compound	space group	case	theory	remark	result
adsorbate-free Al(111)	-	surface Al atom (bonded to 7 Al, and to C of the adsorbate; 0.3 Å above the adsorbate-free surface's top heavy atom) beside the adsorbed product of the step RuCp2 → Ru(C5H5)* + C5H5*, at a coverage of 0.91/nm²	r²SCAN on r²SCAN+rVV10 geometries	the product may have lower forms	Bader atomic charge q(Al) in the electronic ground state 0.52 e; q_Bader(Al) with the core hole (hole charge included) -0.81 e
β-Si3N4(0001) with 6.0 NH2 and 6.0 NH per nm²	-	Si atom (in a molecule with no bond to the surface; bonded to 4 O) of intact adsorbed Si(OEt)4, coverage 0.67 per nm²	r²SCAN on r²SCAN+rVV10 geometries	-	Bader atomic charge q(Si) in the electronic ground state 3.19 e; q_Bader(Si) with the core hole (hole charge included) 3.41 e; core-hole-induced increase in the adsorbate's Bader electron count (overestimates CT) 0.05
exchange reaction TaH₂F₃(g) + SiH₄(g) → TaH₃F₂(g) + SiH₃F(g)	-	-	transition-state theory with Eckart tunneling on CCSD(T)//ωB97X-D3(BJ)	not checked against measurements; its basis overbinds saddles with such heavy atoms, so the barrier is probably too low	log10 k at 100 °C (high-pressure limit, k in cm³ molecule⁻¹ s⁻¹) -21.5; log10 k at 200 °C (high-pressure limit, k in cm³ molecule⁻¹ s⁻¹) -19.8; log10 k at 300 °C (high-pressure limit, k in cm³ molecule⁻¹ s⁻¹) -18.6; log10 k at 400 °C (high-pressure limit, k in cm³ molecule⁻¹ s⁻¹) -17.8
zinc-blende AsGa	-	interstitial Ag atom (Agᵢ), lowest-energy structure taken separately for each charge	DFT-HSE06	-	ΔEf (q = +1, EF = E_VBM) at a hydrostatic volume change ΔV/V0 = -1.5% 122 meV; ΔEf (q = +1, EF = E_VBM) at a hydrostatic volume change ΔV/V0 = +1.5% -116 meV; change in defect formation energy at -2% biaxial strain in the (001) plane for charge state +1, with the Fermi level at the VBM 267 meV; change in defect formation energy at +2% biaxial strain in the (001) plane for charge state +1, with the Fermi level at the VBM -42 meV; ΔEf (q = +1, EF = E_VBM) at -1% strain under uniaxial stress along [110] 104 meV; ΔEf (q = +1, EF = E_VBM) at +1% strain under uniaxial stress along [110] -11 meV
(110) face of silicon with F at a coverage of 4.8 nm⁻² substituting for H in an original termination of one H per outermost atom	-	recoil ejection of F from the surface, outward normal impulse on the fluorine atom, bound to 1 surface silicon atom and recessed 0.01 Å from the highest atom, 1.25 nm² simulation cell at 0 K	DFT-r2SCAN	Bader's method divides the host's own bonds unreliably	average Bader charge on the bonded Si neighbours prior to recoil 0.88 e
inverse spinel O₄SnZn₂	No. 91	interstitial Ag atom (Agᵢ)	DD-RSH-CAM	a lower state may be missing; this method missed its lab check	minimum stable charge state 0.00 e
Pca2_1 HfO₂ (001) slab in vacuum (3 cation layers)	-	P ∥ c, 1×2 cell, 1 O²⁻ moved (P− face → P+ face) per 52 Å²	r²SCAN on r²SCAN+rVV10 geometries	not checked against measurements; the bare film is only metastable; it may have no barrier to the lower form; only metastable	energy change ΔE on adding charges to the faces of the bare film, per pair (negative if exothermic) -2.145 eV
Al₃Nb	No. 139	interstitial S atom (Sᵢ), ground-state configuration, S adjacent to 3 Al and 2 Nb, S₂ gas as the S reservoir	RPBE on rescaled r²SCAN geometries	not checked against measurements	heat of solution without zero-point correction 3.17 eV; energy of solution corrected for zero-point vibrations using r2SCAN frequencies 3.23 eV
bare Ru(0001)	-	band of the wag of H bonded to Ru and Si (the higher in wavenumber of 2 such; one mode per cell) at the reacting site before the step SiH3* → SiH2* + H* (earlier: SiH4 dissociates at its bond to H), 1.0 nm² cell	DFT-PBEsol	not checked against measurements; other bonds also changed, which the equation doesn't show	IR intensity per cell with the field normal to the surface 0.0 km/mol
reaction Al(Me-amd)(C2H5)* → Al(Me-amd)* + C2H5* on Al-terminated NiAl(100)	-	Me-amd: N,N'-dimethylacetamidinate	harmonic transition-state theory on r²SCAN+rVV10//rev-vdW-DF2	the same calculation in rev-vdW-DF2 missed its lab check on barriers; the barrier may be too low, as DFT didn't follow the whole path	log10 k_fwd (s⁻¹) at 200 °C 0.7; log10 k_fwd (s⁻¹) at 300 °C 2.6; log10 k_fwd (s⁻¹) at 400 °C 4.0; log10 of the reverse rate constant in s⁻¹ at 300 °C, per site at unit coverages 2.7
in-diffusion of O at Ni-terminated δ-Ni₂Si(100)	-	lattice parameters ordered b < a < c, most weakly bound atom from the O adlayer of 9.6 atoms nm⁻² (5 per cell), remaining adatoms untouched on the surface, moving from its lowest-energy surface site down to its lowest-energy site at 0–2.15 Å depth	BEEF-vdW on rescaled rev-vdW-DF2 geometries	not checked against measurements; metastable, as a structure with another adatom moved lies lower; magnetic, but relaxed without spin; the highest saddle may be that of a move along the surface; the saddle leads to a state with another adatom moved	overall activation energy (no ZPE) 0.74 eV
NNb	No. 187	interstitial Pt diffusion	DFT-r2SCAN	-	net atomic charge of Pt from Bader analysis, lowest-energy state -0.91 e; magnetic moment of Pt in the lowest-energy state 0 Bohr magnetons; defect-induced volume change upon relaxation, lowest-energy state 27.0 Å3; shortest Pt–N interatomic distance in the most stable configuration 2.04 Å; shortest Pt–Nb interatomic distance in the most stable configuration 2.42 Å
the reaction CH3OH* → CH3O* + H* on Rh(111) precovered with 1.9 (Cp) per nm²	-	1.57 nm² cell	optB88-vdW//rev-vdW-DF2	the same calculation in rev-vdW-DF2 missed its lab check on clean surfaces' barriers; it binds differently on the clean surface; the clean surface's cell may differ in width	ΔEa,app (covered − clean), with gas-phase reference states -0.07 eV
step from Ti(CH₃)Cl₃* + H* to Ti(CH₃)Cl₂* + HCl* on the C49-TiSi₂(021) slab terminated by silicon (axes chosen so that b > c > a)	-	-	rev-vdW-DF2	this method missed its lab check; an adsorbed state has a lower form, perhaps behind a barrier; only an estimate, as no saddle converged	activation barrier with respect to the separately adsorbed reactants 0.90 eV
5-fold site on the CrF₃(01-12) surface	-	top Cr atom (originally bonded to 5 F) carrying 3 CH3 (the surface has 3 F fewer), periodic surface cell, 1.27 nm² in area	r²SCAN+rVV10	a state may be metastable; includes a rearrangement of the surface	Bader charge of the Cr atom 1.62 e; total ligand charge from Bader analysis -1.01 e; Cr atom outward displacement 1.46 Å; bond length from the Cr atom to its nearest bonded surface atom 1.88 Å; number of unbroken bonds between the Cr atom and the surface 2
amorphous Ga-Zn oxide (Ga:Zn = 1:1)	-	Zn atom (bonded to 4 O; 2.43 Å from the defect) at interstitial H (charge +1; as a hydroxyl; nearest metals Zn at 2.4 Å, Ga at 2.4 Å, Zn at 2.4 Å, Ga at 2.6 Å and Zn at 3.0 Å)	DFT-r2SCAN	not checked against measurements; a learned potential made the glass; without the cell's charged background, about 0.2 eV higher per unit of positive charge; with the core hole its sign may differ	Zn 1s BE shift (initial state only) vs. mean Zn BE of the defect-free film -0.06 eV; Zn 1s BE shift (initial state only, same atom, defective minus pristine) 0.29 eV
a-Ga-Zn-O (cation ratio Ga:Zn = 2:1)	-	Ga atom (bonded to 4 O; 2.91 Å from the defect) at interstitial H (charge -1; as H on metal; nearest metals Ga at 1.6 Å, Zn at 1.8 Å, Ga at 2.9 Å, Ga at 3.2 Å and Zn at 3.2 Å)	HSE06 on r²SCAN geometries	such values missed their lab check; a learned potential made the glass; usually not the lowest form at this charge	C_Q(⁷¹Ga) -15.6 MHz
O vacancy near the interface of nitrided SiO2 on 4H-SiC(11-20)	-	distance to interface 1 = 3.4 Å, in a-SiO₂, Si coordination number 2	DFT-HSE06	one site in one model; a metastable level; this method missed its lab check	Et − Ev (+2/+1), 4H-SiC 0.19 eV; +2/+1 ionization level below the CBM of 4H-SiC 2.94 eV; E(+2/+1) − EV, with EV of amorphous SiO₂ 2.74 eV; (+2/+1) charge transition level below the CBM of amorphous SiO₂ 4.73 eV
α-cristobalite SiO2(101) with 4.9 single silanols per nm²	-	band of the bend of OH bonded to Hf (2 modes per cell) at the reacting site before the step Hf-O-H* + Zr(NMe2)4 → Hf-O-Zr(NMe2)3* + HNMe2 (earlier: HfCl4 binds at O-H and loses Cl as HCl, then H2O replaces the grafted group's Cl with OH, releasing HCl (three times)), 1.6 nm² cell	rev-vdW-DF2	not checked against measurements; less sure, as it couples to atoms that were held	IR intensity per cell with the field normal to the surface 4.1 km/mol
inward transport of atomic phosphorus at the NbSi₂ (10-12) facet terminated by silicon	-	P areal density 1.0 nm⁻², from the energetically preferred site in the top 2.15 Å to that 2.15–4.3 Å below the surface	rev-vdW-DF2	not checked against measurements; a host atom moved far off its site; metastable, as a structure with a displaced host atom lies over 1 eV lower; the saddle leads to a state with a displaced host atom; not the effective barrier, as the route passes a lower minimum that would trap the atom	energy of the saddle point relative to the starting site, without zero-point energy 0.28 eV
amorphous Ga-Zn oxide (Ga:Zn = 1:5)	-	O atom (bonded to 4 Zn; 2.88 Å from the defect) at an O vacancy holding two H (charge +2; as one H on metal and a hydroxyl; the missing O was bonded to 2 Ga and 1 Zn; nearest metals Ga at 1.7 Å, Zn at 2.0 Å, Ga at 2.9 Å, Zn at 3.0 Å and Ga at 3.3 Å)	DFT-r2SCAN	such values missed their lab check; a learned potential made the glass	C_Q (e²qQ/h) of ¹⁷O 2.57 MHz; EFG asymmetry parameter η 0.54
N₂ adsorbed on the Mo(110) surface at an ethylbenzene precoverage of 1.7 nm⁻²	-	1.75 nm² cell, PhEt: ethylbenzene	rev-vdW-DF2	the search may have missed a lower arrangement of the layer	nearest surface Mo distance from adsorbate N 2.06 Å; d(N–N) in the adsorbate 1.33 Å
Te-substituted 2H-MoSe₂ (P63/mmc, 2.08% of Se replaced, N_Te = 6.7×10²⁰ cm⁻³)	-	ordered uncharged dopants in a bulk layered crystal, r2SCAN+rVV10-optimized lattice of the undoped material, spin-orbit effects ignored	HSE06 on r²SCAN+rVV10 geometries	not checked against measurements	EV(doped) − EV(undoped) with the host cores aligned 0.004 eV; retained spectral weight at the valence band maximum (VBM) 100 %; VBM weight on Te 0.7 %; doping-induced conduction band edge shift (aligned at the host cores) -0.018 eV; remaining spectral weight at the bottom of the conduction band 96 %; Te share of the CB edge 1.3 %
reaction AlH(Cp)* → AlH* + (Cp)* on Al/Cu-terminated θ-CuAl2(101)	-	-	rev-vdW-DF2	this method puts whole depositions too far uphill	reaction energy for separately adsorbed reactants and products 0.23 eV